Computed values

compound & symmetry & case & method & remark & result \\
\hline
LaGaSe2 & Pmc21 & - & PBEsol & - & harmonic mean of the directional hole effective masses 0.346 m₀ \\
Cd4MgSe5 & I-4 & - & BEEF-vdW & - & harmonic mean of the directional hole effective masses 0.261 m₀ \\
ZrSnBr6 & C2/m & - & HISS+SOC & doubtful & harmonic mean of the directional hole effective masses 0.423 m₀ \\
HfSnS3Se & Imm2 & - & r²SCAN & - & harmonic mean of the directional hole effective masses 0.337 m₀ \\
HgCa2Br6 & C2/m & atomically thin sheet, 4-layer slab & HSE06+D3(BJ) & doubtful & harmonic mean of the directional hole effective masses 0.916 m₀ \\
Mg2SeI2 & P-3m1 & - & rVV10 & - & harmonic mean of the directional hole effective masses 0.484 m₀; Hill shear modulus 14.67 GPa; E_VRH 37.34 GPa; C11 67.98 GPa; C12 20.22 GPa \\
WHfBaN4 & P2_1/m & - & r²SCAN & doubtful & harmonic mean of the directional hole effective masses 1.372 m₀ \\
In5Al3O12 & Imm2 & - & r²SCAN & - & harmonic mean of the directional hole effective masses 2.127 m₀ \\
Rb2GeBr2I2 & I4/mmm & - & r²SCAN+SOC & - & harmonic mean of the directional hole effective masses 0.190 m₀ \\
ZrCaSiGeO7 & P1 & - & TASK & doubtful & harmonic mean of the directional hole effective masses 3.337 m₀ \\
HgAg2SeI2 & Cmc2_1 & - & PBEsol & - & harmonic mean of the directional hole effective masses 1.812 m₀; Hill shear modulus 6.87 GPa; E_VRH 19.00 GPa; maximum zone-centre vibrational frequency of the computational cell 226.6 1/cm; Poisson's ratio νH in the Hill approximation 0.384; polycrystalline longitudinal sound velocity 2.352 km s⁻¹ \\
AlCdCuS3 & Cm & - & r²SCAN & doubtful & harmonic mean of the directional hole effective masses 1.023 m₀ \\